With DFT (PBEsol), we obtain for LuYHg6 [R-3m] an average volume per atom of 22.1 Å^3/atom.